We ran DFT-PBEsol on 6H-SiC (P63mc) (+1.2% biaxial strain in the (11-20) plane) and found that its unit cell dimension a is 3.104 angstrom, its lattice constant c is 15.29 angstrom, its mass per unit volume is 3.157 g cm⁻³, its avg. NN distance r_NN is 1.893 angstrom, its distance from silicon to the closest atom in its first coordination shell is 1.892 angstrom and its longest Si–X distance (X = first-shell neighbor) is 1.913 angstrom. In the lab, unstrained SiC (6H, P63mc) shows a density of 3210 kg/m³ (300 K). In the lab, unstrained SiC (α, hexagonal, P63mc) shows a = 3.08, c = 15.11 Å (300 K).

We ran DFT-PBEsol on Ga₂Al₃P₃As₂ (R3m) and found that its unit cell dimension a is 3.920 angstrom, its lattice constant c is 48.03 angstrom, its mass per unit volume is 3.610 g cm⁻³ and its avg. NN distance r_NN is 2.384 angstrom.

We ran DFT-PBE on Sn₃PbBa₂O₉ (P4/mmm) and found that its unit cell dimension a is 4.162 angstrom, its lattice constant c is 12.48 angstrom, its mass per unit volume is 7.543 g cm⁻³, its avg. NN distance r_NN is 2.248 angstrom, its distance from barium to the closest atom in its first coordination shell is 2.943 angstrom and its longest Ba–X distance (X = first-shell neighbor) is 2.955 angstrom.

We ran DFT-PBEsol on In₃P₂As (Cc) (uniaxial strain ε = +0.5% along [001]) and found that its unit cell dimension a is 7.281 angstrom, its cell length b is 12.59 angstrom, its lattice constant c is 7.312 angstrom, its mass per unit volume is 5.067 g cm⁻³, its avg. NN distance r_NN is 2.559 angstrom and its distance from indium to the closest atom in its first coordination shell is 2.543 angstrom.

We ran DFT-r2SCAN on NbCd (Pmma) (+0.5% biaxial strain in the (001) plane) and found that its unit cell dimension a is 4.879 angstrom, its cell length b is 2.899 angstrom, its lattice constant c is 5.423 angstrom, its mass per unit volume is 8.890 g cm⁻³, its avg. NN distance r_NN is 2.824 angstrom and its distance from cadmium to the closest atom in its first coordination shell is 2.868 angstrom.

When Al₂TaTi (Amm2) (-1% (010) biaxial strain) is calculated with DFT-PBEsol, the unit cell dimension a is 2.773 angstrom, the cell length b is 5.630 angstrom, the lattice constant c is 24.36 angstrom, the mass per unit volume is 7.410 g cm⁻³, the avg. NN distance r_NN is 2.773 angstrom and the distance from aluminum to the closest atom in its first coordination shell is 2.773 angstrom.

We ran DFT-PBE on AlBiSc₂O₆ (R3) and found that its unit cell dimension a is 5.394 angstrom, its lattice constant c is 14.57 angstrom, its mass per unit volume is 5.724 g cm⁻³ and its avg. NN distance r_NN is 2.021 angstrom.

We ran DFT-PBEsol on Cd₃BeS₂Se₂ (P3m1) (+1% (112̄0) biaxial strain) and found that its unit cell dimension a is 4.047 angstrom, its lattice constant c is 13.59 angstrom, its mass per unit volume is 4.951 g cm⁻³, its avg. NN distance r_NN is 2.412 angstrom, its distance from sulfur to the closest atom in its first coordination shell is 2.080 angstrom and its longest S–X distance (X = first-shell neighbor) is 2.521 angstrom.

We ran r²SCAN+rVV10 on Sn3Si4C3Ge4 (R3m) (at 6 GPa) and found that its unit cell dimension a is 3.215 angstrom, its lattice constant c is 79.44 angstrom, its mass per unit volume is 5.570 g cm⁻³, its avg. NN distance r_NN is 2.180 angstrom, its distance from germanium to the closest atom in its first coordination shell is 2.321 angstrom and its longest Ge–X distance (X = first-shell neighbor) is 2.642 angstrom.

When InTe (C2/m) is calculated with PBE+D3(BJ), the unit cell dimension a is 12.38 angstrom, the cell length b is 4.456 angstrom, the lattice constant c is 4.714 angstrom, the mass per unit volume is 6.593 g cm⁻³, the avg. NN distance r_NN is 2.880 angstrom and the conventional unit cell angle β is 110.1 deg. Experiment gives InTe (I4/mcm) a density of 6.29 g/cm³ (298 K).

When cubic ZrN is calculated with DFT-PBEsol, the unit cell dimension a is 4.544 angstrom, the mass per unit volume is 7.449 g cm⁻³ and the avg. NN distance r_NN is 2.272 angstrom. In the lab, ZrN (Fm-3m) shows a = 4.567 Å (NaCl type) and a density of 7.09 g/cm³ (fcc).

We ran DFT (LDA) on AlGaZnS₄ (I4̄) and found that its unit cell dimension a is 5.186 angstrom, its lattice constant c is 10.28 angstrom, its mass per unit volume is 3.487 g cm⁻³ and its avg. NN distance r_NN is 2.263 angstrom.